First-principles data

* amorphous indium-zinc oxide (5:1 In:Zn), In atom (bonded to 4 O at 2.03 to 2.16 Å), defect-free, quenched sample 4: r2SCAN with semicore states (remark: such values missed their lab check, which had only other elements; a learned potential made the glass) ¹¹⁵In quadrupolar coupling constant C_Q 274 MHz
* amorphous In-Ga-Zn oxide (In:Ga:Zn = 3:2:1), In atom (bonded to 6 O; 3.94 Å from the defect) at an O vacancy holding one H (charge -1; as H on metal; the missing O was bonded to 2 In and 1 Ga; nearest metals Ga at 1.7 Å, In at 1.8 Å, In at 2.2 Å, Ga at 3.1 Å and Ga at 3.4 Å): r2SCAN (remark: such values missed their lab check, which had only other elements; a learned potential made the glass; it may ionize in a larger cell; metals trap two of the electrons, and in HSE06 such forms are almost never as stable as charge +1) ¹¹⁵In quadrupolar coupling constant C_Q 144 MHz, electric-field-gradient (EFG) asymmetry η 0.80